Computed values

According to scalar-relativistic LDA, an isolated B⁰–Br⁰ atom pair (lowest electronic state found, head-on collision, by centre-of-mass energy) (remark: not checked against measurements) has an internuclear separation at closest approach for E = 1000 eV of 0.3579 angstrom and an internuclear separation at closest approach for E = 3000 eV of 0.2141 angstrom.
According to scalar-relativistic PBE0, an isolated Mg⁰–Lu⁰ atom pair (lowest electronic state found, head-on collision, by centre-of-mass energy) (remark: not checked against measurements) has an internuclear separation at closest approach for E = 1 eV of 2.419 angstrom, an internuclear separation at closest approach for E = 3 eV of 2.072 angstrom, an internuclear separation at closest approach for E = 10 eV of 1.661 angstrom, an internuclear separation at closest approach for E = 30 eV of 1.331 angstrom, an internuclear separation at closest approach for E = 100 eV of 1.013 angstrom and an internuclear separation at closest approach for E = 300 eV of 0.752 angstrom.
At the scalar-relativistic PBE0 level, an isolated H⁰–Ta⁰ atom pair (lowest electronic state found, head-on collision, by centre-of-mass energy) (remark: not checked against measurements; lacks spin-orbit coupling, which matters here) shows an internuclear separation at closest approach for E = 1 eV of 1.226 angstrom, an internuclear separation at closest approach for E = 3 eV of 1.140 angstrom, an internuclear separation at closest approach for E = 10 eV of 0.968 angstrom, an internuclear separation at closest approach for E = 30 eV of 0.764 angstrom and an internuclear separation at closest approach for E = 100 eV of 0.542 angstrom.
According to scalar-relativistic ωB97M-V, an isolated Mg⁰–Ba⁰ atom pair (lowest electronic state found, head-on collision, by centre-of-mass energy) (remark: not checked against measurements) has an internuclear separation at closest approach for E = 1 eV of 2.973 angstrom, an internuclear separation at closest approach for E = 3 eV of 2.355 angstrom, an internuclear separation at closest approach for E = 10 eV of 1.824 angstrom, an internuclear separation at closest approach for E = 30 eV of 1.455 angstrom, an internuclear separation at closest approach for E = 100 eV of 1.069 angstrom and an internuclear separation at closest approach for E = 300 eV of 0.787 angstrom.
According to scalar-relativistic LDA, an isolated N⁰–La⁰ atom pair (lowest electronic state found, head-on collision, by centre-of-mass energy) (remark: not checked against measurements) has an internuclear separation at closest approach for E = 1000 eV of 0.4574 angstrom and an internuclear separation at closest approach for E = 3000 eV of 0.2963 angstrom.
According to scalar-relativistic CCSD(T), an isolated pair of neutral Ne and Mg atoms (lowest electronic state found, head-on collision, by centre-of-mass energy) (remark: not checked against measurements) has an internuclear separation at closest approach for E = 1000 eV of 0.3267 angstrom and an internuclear separation at closest approach for E = 3000 eV of 0.1946 angstrom.
At the scalar-relativistic ωB97M-V level, an isolated Sb⁰–Re⁰ atom pair (lowest electronic state found, head-on collision, by centre-of-mass energy) (remark: not checked against measurements; lacks spin-orbit coupling, which matters here) shows an internuclear separation at closest approach for E = 1 eV of 2.032 angstrom, an internuclear separation at closest approach for E = 3 eV of 1.935 angstrom, an internuclear separation at closest approach for E = 10 eV of 1.764 angstrom, an internuclear separation at closest approach for E = 30 eV of 1.547 angstrom and an internuclear separation at closest approach for E = 100 eV of 1.256 angstrom.
According to scalar-relativistic CCSD(T), an isolated Be⁰–Ru⁰ atom pair (lowest electronic state found, head-on collision, by centre-of-mass energy) (remark: not checked against measurements) has an internuclear separation at closest approach for E = 1000 eV of 0.3547 angstrom and an internuclear separation at closest approach for E = 3000 eV of 0.2157 angstrom.
At the scalar-relativistic ωB97M-V level, an isolated pair of neutral Sn and Cs atoms (lowest electronic state found, head-on collision, by centre-of-mass energy) (remark: not checked against measurements) shows an internuclear separation at closest approach for E = 1000 eV of 0.744 angstrom and an internuclear separation at closest approach for E = 3000 eV of 0.534 angstrom.
At the scalar-relativistic PBE0 level, an isolated O⁰–Cs⁰ atom pair (lowest electronic state found, head-on collision, by centre-of-mass energy) (remark: not checked against measurements) shows an internuclear separation at closest approach for E = 1 eV of 1.572 angstrom, an internuclear separation at closest approach for E = 3 eV of 1.492 angstrom, an internuclear separation at closest approach for E = 10 eV of 1.339 angstrom, an internuclear separation at closest approach for E = 30 eV of 1.158 angstrom, an internuclear separation at closest approach for E = 100 eV of 0.932 angstrom and an internuclear separation at closest approach for E = 300 eV of 0.702 angstrom.
At the scalar-relativistic Hartree-Fock level, an isolated pair of neutral O atoms (lowest electronic state found, head-on collision, by centre-of-mass energy) (remark: not checked against measurements; the basis may hold a barely bound electron too tightly) shows an internuclear separation at closest approach for E = 30 eV of 0.735 angstrom.
According to scalar-relativistic Hartree-Fock, an isolated pair of neutral Rb and Cd atoms (lowest electronic state found, head-on collision, by centre-of-mass energy) (remark: not checked against measurements) has an internuclear separation at closest approach for E = 1 eV of 2.895 angstrom, an internuclear separation at closest approach for E = 3 eV of 2.399 angstrom, an internuclear separation at closest approach for E = 10 eV of 1.891 angstrom, an internuclear separation at closest approach for E = 30 eV of 1.522 angstrom, an internuclear separation at closest approach for E = 100 eV of 1.183 angstrom and an internuclear separation at closest approach for E = 300 eV of 0.925 angstrom.
At the scalar-relativistic CCSD(T) level, an isolated F⁰–I⁰ atom pair (lowest electronic state found, head-on collision, by centre-of-mass energy) (remark: not checked against measurements) shows an internuclear separation at closest approach for E = 1 eV of 1.513 angstrom, an internuclear separation at closest approach for E = 3 eV of 1.454 angstrom, an internuclear separation at closest approach for E = 10 eV of 1.330 angstrom, an internuclear separation at closest approach for E = 30 eV of 1.164 angstrom, an internuclear separation at closest approach for E = 100 eV of 0.946 angstrom and an internuclear separation at closest approach for E = 300 eV of 0.717 angstrom.
At the scalar-relativistic r²SCAN level, an isolated C⁰–Tl⁰ atom pair (lowest electronic state found, head-on collision, by centre-of-mass energy) (remark: not checked against measurements; lacks spin-orbit coupling, which matters here) shows an internuclear separation at closest approach for E = 1 eV of 1.631 angstrom, an internuclear separation at closest approach for E = 3 eV of 1.535 angstrom, an internuclear separation at closest approach for E = 10 eV of 1.354 angstrom, an internuclear separation at closest approach for E = 30 eV of 1.141 angstrom and an internuclear separation at closest approach for E = 100 eV of 0.887 angstrom.
At the scalar-relativistic Hartree-Fock level, an isolated pair of neutral F atoms (lowest electronic state found, head-on collision, by centre-of-mass energy) (remark: not checked against measurements) shows an internuclear separation at closest approach for E = 3 eV of 1.135 angstrom, an internuclear separation at closest approach for E = 10 eV of 0.964 angstrom, an internuclear separation at closest approach for E = 30 eV of 0.802 angstrom, an internuclear separation at closest approach for E = 100 eV of 0.616 angstrom, an internuclear separation at closest approach for E = 300 eV of 0.448 angstrom and an internuclear separation at closest approach for E = 1000 eV of 0.2805 angstrom.
At the scalar-relativistic ωB97M-V level, an isolated pair of neutral Sc and Co atoms (lowest electronic state found, head-on collision, by centre-of-mass energy) (remark: not checked against measurements) shows an internuclear separation at closest approach for E = 1 eV of 1.507 angstrom, an internuclear separation at closest approach for E = 3 eV of 1.418 angstrom, an internuclear separation at closest approach for E = 10 eV of 1.274 angstrom, an internuclear separation at closest approach for E = 30 eV of 1.105 angstrom, an internuclear separation at closest approach for E = 100 eV of 0.886 angstrom and an internuclear separation at closest approach for E = 300 eV of 0.691 angstrom.
At the scalar-relativistic PBE0 level, an isolated pair of neutral Co and Ta atoms (lowest electronic state found, head-on collision, by centre-of-mass energy) (remark: not checked against measurements; lacks spin-orbit coupling, which matters here) shows an internuclear separation at closest approach for E = 1 eV of 1.655 angstrom, an internuclear separation at closest approach for E = 3 eV of 1.568 angstrom, an internuclear separation at closest approach for E = 10 eV of 1.426 angstrom, an internuclear separation at closest approach for E = 30 eV of 1.256 angstrom and an internuclear separation at closest approach for E = 100 eV of 1.041 angstrom.
According to scalar-relativistic CCSD(T), an isolated pair of neutral F and Al atoms (lowest electronic state found, head-on collision, by centre-of-mass energy) (remark: not checked against measurements) has an internuclear separation at closest approach for E = 1000 eV of 0.3227 angstrom and an internuclear separation at closest approach for E = 3000 eV of 0.1918 angstrom.
At the scalar-relativistic LDA level, an isolated Ca⁰–V⁰ atom pair (lowest electronic state found, head-on collision, by centre-of-mass energy) (remark: not checked against measurements) shows an internuclear separation at closest approach for E = 1 eV of 1.741 angstrom, an internuclear separation at closest approach for E = 3 eV of 1.617 angstrom, an internuclear separation at closest approach for E = 10 eV of 1.412 angstrom, an internuclear separation at closest approach for E = 30 eV of 1.189 angstrom, an internuclear separation at closest approach for E = 100 eV of 0.920 angstrom and an internuclear separation at closest approach for E = 300 eV of 0.701 angstrom.
At the scalar-relativistic PBE0 level, an isolated pair of neutral O and I atoms (lowest electronic state found, head-on collision, by centre-of-mass energy) (remark: not checked against measurements) shows an internuclear separation at closest approach for E = 1000 eV of 0.4741 angstrom and an internuclear separation at closest approach for E = 3000 eV of 0.3072 angstrom.
According to scalar-relativistic r²SCAN, an isolated S⁰–Ru⁰ atom pair (lowest electronic state found, head-on collision, by centre-of-mass energy) (remark: not checked against measurements) has an internuclear separation at closest approach for E = 1000 eV of 0.544 angstrom and an internuclear separation at closest approach for E = 3000 eV of 0.3721 angstrom.
At the scalar-relativistic ωB97M-V level, an isolated Mn⁰–Tc⁰ atom pair (lowest electronic state found, head-on collision, by centre-of-mass energy) (remark: not checked against measurements) shows an internuclear separation at closest approach for E = 1 eV of 1.872 angstrom, an internuclear separation at closest approach for E = 3 eV of 1.600 angstrom, an internuclear separation at closest approach for E = 10 eV of 1.395 angstrom, an internuclear separation at closest approach for E = 30 eV of 1.216 angstrom, an internuclear separation at closest approach for E = 100 eV of 0.996 angstrom and an internuclear separation at closest approach for E = 300 eV of 0.796 angstrom.
At the scalar-relativistic CCSD(T) level, an isolated pair of neutral Al and La atoms (lowest electronic state found, head-on collision, by centre-of-mass energy) (remark: not checked against measurements) shows an internuclear separation at closest approach for E = 1000 eV of 0.552 angstrom.
At the scalar-relativistic LDA level, an isolated Si⁰–Zr⁰ atom pair (lowest electronic state found, head-on collision, by centre-of-mass energy) (remark: not checked against measurements) shows an internuclear separation at closest approach for E = 1000 eV of 0.516 angstrom and an internuclear separation at closest approach for E = 3000 eV of 0.3424 angstrom.
According to scalar-relativistic PBE0, an isolated P⁰–Ga⁰ atom pair (lowest electronic state found, head-on collision, by centre-of-mass energy) (remark: not checked against measurements) has an internuclear separation at closest approach for E = 1000 eV of 0.4841 angstrom and an internuclear separation at closest approach for E = 3000 eV of 0.322 angstrom.
According to scalar-relativistic LDA, an isolated Ca⁰–Ir⁰ atom pair (lowest electronic state found, head-on collision, by centre-of-mass energy) (remark: not checked against measurements; lacks spin-orbit coupling, which matters here) has an internuclear separation at closest approach for E = 1 eV of 1.614 angstrom, an internuclear separation at closest approach for E = 3 eV of 1.561 angstrom, an internuclear separation at closest approach for E = 10 eV of 1.448 angstrom, an internuclear separation at closest approach for E = 30 eV of 1.285 angstrom and an internuclear separation at closest approach for E = 100 eV of 1.058 angstrom.
According to scalar-relativistic ωB97M-V, an isolated Fe⁰–La⁰ atom pair (lowest electronic state found, head-on collision, by centre-of-mass energy) (remark: not checked against measurements) has an internuclear separation at closest approach for E = 1 eV of 1.695 angstrom, an internuclear separation at closest approach for E = 3 eV of 1.604 angstrom, an internuclear separation at closest approach for E = 10 eV of 1.458 angstrom, an internuclear separation at closest approach for E = 30 eV of 1.279 angstrom, an internuclear separation at closest approach for E = 100 eV of 1.055 angstrom and an internuclear separation at closest approach for E = 300 eV of 0.849 angstrom.
At the scalar-relativistic r²SCAN level, an isolated pair of neutral Cr and Hg atoms (lowest electronic state found, head-on collision, by centre-of-mass energy) (remark: not checked against measurements) shows an internuclear separation at closest approach for E = 1 eV of 2.179 angstrom, an internuclear separation at closest approach for E = 3 eV of 1.983 angstrom, an internuclear separation at closest approach for E = 10 eV of 1.713 angstrom, an internuclear separation at closest approach for E = 30 eV of 1.434 angstrom, an internuclear separation at closest approach for E = 100 eV of 1.128 angstrom and an internuclear separation at closest approach for E = 300 eV of 0.879 angstrom.
According to scalar-relativistic r²SCAN, an isolated pair of neutral Li and Te atoms (lowest electronic state found, head-on collision, by centre-of-mass energy) (remark: not checked against measurements) has an internuclear separation at closest approach for E = 1 eV of 1.712 angstrom, an internuclear separation at closest approach for E = 3 eV of 1.579 angstrom, an internuclear separation at closest approach for E = 10 eV of 1.331 angstrom, an internuclear separation at closest approach for E = 30 eV of 1.045 angstrom, an internuclear separation at closest approach for E = 100 eV of 0.766 angstrom and an internuclear separation at closest approach for E = 300 eV of 0.542 angstrom.
According to scalar-relativistic CCSD(T), an isolated He⁰–Kr⁰ atom pair (lowest electronic state found, head-on collision, by centre-of-mass energy) (remark: the same calculation in r2SCAN missed its lab check on noble gases' repulsion below 80 eV) has an internuclear separation at closest approach for E = 3000 eV of 0.1377 angstrom.
According to scalar-relativistic MP2, an isolated Kr⁰–Cd⁰ atom pair (lowest electronic state found, head-on collision, by centre-of-mass energy) (remark: not checked against measurements) has an internuclear separation at closest approach for E = 1 eV of 2.546 angstrom, an internuclear separation at closest approach for E = 3 eV of 2.173 angstrom, an internuclear separation at closest approach for E = 10 eV of 1.793 angstrom, an internuclear separation at closest approach for E = 30 eV of 1.480 angstrom, an internuclear separation at closest approach for E = 100 eV of 1.165 angstrom and an internuclear separation at closest approach for E = 300 eV of 0.918 angstrom.
At the scalar-relativistic r²SCAN level, an isolated K⁰–Sr⁰ atom pair (lowest electronic state found, head-on collision, by centre-of-mass energy) (remark: not checked against measurements) shows an internuclear separation at closest approach for E = 1000 eV of 0.549 angstrom and an internuclear separation at closest approach for E = 3000 eV of 0.3766 angstrom.